Calculations on SrLaY2Ru (P4/mmm, tetragonal) with r2SCAN yield an average volume per atom of 34.6 Å³ per atom.